Computed values

At the transition-state theory on r2SCAN+rVV10 (no better than guessing on published processes) level, the initial uptake of MoO2Cl2 after the inhibitor (dimethylamino)trimethylsilane (100 Pa; a layer with a one-molecule gap in each cell wherever it stays) on bare Mo(110) versus α-cristobalite SiO2(101) with 4.9 single silanols per nm² (under 10 Pa of precursor) (remark: this method missed its lab check on sticking probabilities; first steps on ideal surfaces, not a film's selectivity; this approach missed its lab check on selectivity; uptake on Mo(110) may be too high; uptake on hydroxylated cristobalite may be too high) shows a log10 of the uptake rate on Mo(110) over that on hydroxylated cristobalite (250 °C) of 5.6, a log10 of the uptake rate on Mo(110) over that on hydroxylated cristobalite (400 °C) of 5.5 and a log10 of the uptake rate on Mo(110) over that on hydroxylated cristobalite (550 °C) of 5.4. At the HSE06 level, Al incorporated on the Si sublattice (Al_Si) in α-quartz silicon dioxide (charge +1, spin 1, about C2 symmetry, nucleus: O with 1 Si at 1.60 Å and 1 Al at 1.67 Å, 2.79 Å from the atom with the most spin, mean of 2 alike) (remark: HSE06, which gave the structure, may spread the hole too far) shows a smallest-magnitude principal value of the ¹⁷O hyperfine tensor of -1.93 MHz, a ¹⁷O A-tensor eigenvalue of intermediate magnitude of 5.46 MHz, a ¹⁷O A-tensor eigenvalue of largest magnitude of -16.0 MHz and a core contribution to the ¹⁷O Fermi contact term of 8.04 MHz. According to r2SCAN+rVV10, an isolated Mo adatom on W(110) whose top layer contains Cu at a fraction of 1/4 (remark: the added element's arrangement is assumed) has a shortest distance to an W atom at the transition state of the lowest-barrier hop of 2.31 Å, an elevation above the unadsorbed surface's outermost atom at the activated state of the easiest hop of 1.75 Å, a q_Bader(TS), lowest-barrier hop of 0.08 e and a magnitude of the adatom's Hirshfeld spin moment at the transition state of the lowest-barrier hop of 0.00 Bohr magnetons. At the r2SCAN + Kubo-Greenwood on PBEsol geometries level, the amorphous phase of W65P35 (simulated melt quench, clamped nuclei) (remark: this method missed its lab check on glasses; a learned potential made the glass) shows a residual resistivity of 175 μΩ-cm. At the transition-state theory on rev-vdW-DF2//r2SCAN+rVV10 (no better than guessing on published processes) level, the initial uptake of MoCl5 after the inhibitor acetylacetone (enol) (100 Pa; a layer with a one-molecule gap in each cell wherever it stays) on bare Mo(110) versus β-Si3N4(0001) with 6.0 OH and 6.0 NH per nm² (precursor at 10 Pa) (remark: this method missed its lab check on sticking probabilities; first steps on ideal surfaces, not a film's selectivity; the limits are for a further step that takes 1 s or no time; the slab has a lower form; this approach missed its lab check on selectivity; uptake on Mo(110) may be too high; uptake on hydroxylated Si3N4 may be too high) shows a lower bound on log₁₀(r_Mo(110)/r_Si3N4) for hydroxylated Si3N4 at 550 °C of 2.7 and an upper bound on log10 of the Mo(110):hydroxylated Si3N4 uptake-rate ratio at 550 °C of 5.7. At the r2SCAN level, an O vacancy with 2 N in place of 2 O beside it near the interface of amorphous Al2O3 on amorphous InGaZnO4 (0.4 Å into the amorphous Al2O3 from interface 2) (remark: one site in one model; the defect moves or rebonds away from this site; includes a wider rearrangement of the stack; an unsure charge correction; the same calculation in HSE06 missed its lab check) shows an Et − Ev (+3/+2), a-InGaZnO4 of 1.39 eV. At the scalar-relativistic r2SCAN level, an isolated pair of neutral As and Ag atoms (lowest electronic state found, spin-unrestricted) shows a number of spin-up minus spin-down electrons with the atoms 0.4 Å apart of 0.00, a number of spin-up minus spin-down electrons with the atoms 0.45 Å apart of 0.00, a number of spin-up minus spin-down electrons with the atoms 0.5 Å apart of 0.00, a number of spin-up minus spin-down electrons with the atoms 0.6 Å apart of 0.00, a number of spin-up minus spin-down electrons with the atoms 0.7 Å apart of 0.00 and a number of spin-up minus spin-down electrons with the atoms 0.8 Å apart of 0.00. At the CCSD(T)//ωB97X-D3(BJ) level, the process SbI2(g) + e⁻ → SbI(g) + I⁺(g) + 2e⁻ (remark: not checked against measurements) shows a 0 K thermochemical threshold energy of 12.18 eV. According to PBEsol on r2SCAN+rVV10 geometries, the Si-on-Hf substitutional defect at a head-to-tail 90° domain wall parallel to (011) in polar o-phase (Pca21) Hf0.5Zr0.5O2 (a twin that exchanges b and c, by the operation (a,c,b), cations ordered in planes that alternate along a, charge 0, defect at (0, 0, 0) of the non-polar parent's cell, one defect per 75 Å² of wall, wall moving with oxygen staying in its cation tetrahedron) (remark: not checked against measurements; the wall slides freely from some places; only estimated from the clean wall's barrier) has an overall barrier to wall passage through the defect, lower-barrier direction of 0.477 eV and an overall migration barrier of the domain wall past the defect in the harder direction of 0.478 eV. At the dielectric-dependent range-separated hybrid r2SCAN level, H adsorbed on free-standing single-layer SnO (remark: the defect holds the carrier little better than the perfect sheet does; an unsure charge correction; such values missed their lab check) shows an ε(2-/-) − Ev of 5.42 eV, an Ec − ε(2-/-) of 0.20 eV and a position of the -1/-2 defect transition level relative to E_vac of -1.63 eV. According to CCSD(T)//ωB97X-D3(BJ), gaseous Hf(NCO) (name: (isocyanato)hafnium) (remark: not checked against measurements) has a vertical IE of 7.02 eV, an adiabatic ionization potential of 6.78 eV, an EA_vert of 0.45 eV, an AEA of 0.52 eV and a VDE (anion) of 0.67 eV. According to B2GP-PLYP-D3(BJ)//ωB97X-D3(BJ), the gas-phase ion-pair dissociation e⁻ + WSF4 → WSF3⁺ + F⁻ + e⁻ (remark: not checked against measurements) has a 0 K thermochemical threshold energy of 9.96 eV. According to rev-vdW-DF2, CH3CH(CH3)OH adsorbed on Mo(110) has a smallest bond length between O of the adsorbate and Mo of the surface of 2.35 Å, a C–C bond distance in the adsorbate of 1.51 Å and an intra-adsorbate C–O bond length of 1.50 Å. According to HSE06, Li on Zr's site in monoclinic ZrO2 in P21/c (in its lowest form at each charge) (remark: a doubtful state; the supercell may bias an open shell's anisotropy; a charge isn't stable at this strain; not checked against measurements) has a (0/-1) charge transition level above the VBM at +2% biaxial strain in the (001) plane of 1.612 eV. According to PBEsol on HSE06 geometries, Co incorporated on the Zn sublattice (Co_Zn) in B4 zinc(II) oxide (charge 0, spin 3/2, about C3v symmetry, nucleus: Co with 4 O at 1.97 to 1.99 Å, part of the defect and with the most spin) (remark: not checked against measurements; not a gapped ground state in this method) has a ⁵⁹Co NQCC of -5.09 MHz. According to BEEF-vdW on rescaled rev-vdW-DF2 geometries, a single Mg_Si defect 3.1 Å beneath the Si-terminated (111) surface of C54-TiSi2 (lattice constants ordered a < b < c) (remark: the same calculation in rev-vdW-DF2 missed its lab check on pure metals; the clean surface is partly reconstructed) has a substitutional formation energy E_form (Mg supplied by solid magnesium, Si removed to solid silicon) of 1.23 eV and an energy of the impurity at this site relative to the same kind of site 4.4 Å deep (negative means more stable here) of -0.19 eV. According to RPBE on r2SCAN+rVV10 geometries, one Sr atom on free-standing graphene with a six-atom hole (one ring) whose 6 rim atoms are replaced by O (remark: the same calculation in r2SCAN+rVV10 missed its lab check) has a depth of the deepest binding site below the free-atom energy (positive if bound) of 1.46 eV and an energy at the most stable site relative to an adatom on the pristine sheet of -1.10 eV. According to scalar-relativistic r2SCAN, the isolated neutral Mo–Te diatomic system (in the lowest electronic state located) has a splitting between the two lowest-energy electron configurations found (R = 0.45 Å) of 0.29 eV, a splitting between the two lowest-energy electron configurations found (R = 0.6 Å) of 0.65 eV, a splitting between the two lowest-energy electron configurations found (R = 0.9 Å) of 0.24 eV, a splitting between the two lowest-energy electron configurations found (R = 1 Å) of 0.52 eV, a splitting between the two lowest-energy electron configurations found (R = 1.1 Å) of 0.40 eV and a splitting between the two lowest-energy electron configurations found (R = 1.2 Å) of 0.06 eV. According to ωB97M-V//ωB97X-D3(BJ), the gas-phase dissociative electron attachment e⁻ + RhCp(C2H4) → RhCp⁻ + C2H4 (remark: not checked against measurements) has a 0 K thermochemical threshold energy of 1.15 eV. According to HSE06-D3(BJ)//r2SCAN+rVV10, the etch step (*Si)2(*SiI)SiI + I(g) → (*Si)2SiI2 + *SiI• (I• breaking the Si-Si dimer bond) on Si(100)-(2×1) slab fully I-capped at the dimers, one I per dimer atom (1.18 nm² surface cell) (remark: not checked against measurements; includes the strain of a crowded layer; without the halogen atom's spin-orbit coupling) has an energy of adsorption before the reaction step (negative if bound) of -0.58 eV. At the r2SCAN on r2SCAN+rVV10 geometries level, the reaction Si-CH3 + HCl → Si-Cl + CH4 of one molecule with one Si-CH3 bond in hydrogenated a-SiC containing 42 atom % H (Si40C44H60 supercell) (at one 1.87 Å bond picked for a low transition state, with the attacked Si bonded to 1 H and 3 C, and the leaving C to 3 H and 1 Si at angles of 107°, 112° and 114° to the bond) (remark: barely checked against measurements; the glass is a bond-switching model; probably about 0.2 eV too low, to judge by coupled cluster on molecules) shows an energy of the transition state with respect to the separated reactants (free molecule and glass) of 1.21 eV and an ETS − E(lowest state of the molecule beside the bond) of 0.98 eV. At the PBEsol with spin–orbit coupling + Boltzmann transport level, face-centred cubic iridium (110) with a thin melt-quenched Al2O3 cap layer (layer atom density 52 per nm², sample mean (N = 2), simulation cell area 125 Å²) (remark: the same calculation in r2SCAN missed its lab check; a learned potential made the layer) shows a 1 - p (0 for a specular surface) of 0.679, a resistivity size-effect coefficient per surface, Δρ × t, thick-film limit, average over current directions of 4.99 μΩ cm nm, an excess resistivity × film thickness per surface, thick-film limit, for current flow along [1-10] of 3.97 μΩ cm nm and an excess resistivity × film thickness per surface, thick-film limit, for current flow along [001] of 6.02 μΩ cm nm. At the transition-state theory on HSE06-D3(BJ)//r2SCAN+rVV10 level, the reaction O-H* + MoOCl4 → O-MoOCl3* + HCl at a full inhibitor layer of acetylacetone (enol) (bound by Hacac + OH* → C5H7O2* + H2O; 3.6 per nm²) on a-Al2O3 with a surface OH coverage of 7.2 per nm² (surface cell area 1.11 nm², p = 10 Pa) (remark: not checked against measurements; from a constrained structure, not a true saddle; one patch of a glass that a learned potential made; the adsorbed precursor is ionized, so this holds only at about one per cell; the slab has a lower form; with estimated vibrations) shows an Arrhenius activation energy Ea with the adsorbed state as initial state, T = 400 °C of 2.06 eV and a decadic logarithm of the rate coefficient in s⁻¹ for reaction out of the adsorbed state at 400 °C of -3.2. At the r2SCAN ΔSCF level, a vacancy of S next to a vacancy of S in 2H-MoS2 in P63/mmc (2H polytype, at the measured lattice, charge 0, atom: Mo with 4 S at 2.39 Å and 2 Mo at 2.85 Å, 2.3 Å from the defect) (remark: such values missed their lab check, which had only other elements) shows a Mo 3d core-level shift relative to the perfect crystal of -0.15 eV, an initial-state contribution to the Mo 3d core-level shift relative to the perfect crystal of -0.03 eV and a final-state contribution to the Mo 3d core-level shift relative to the perfect crystal of -0.12 eV.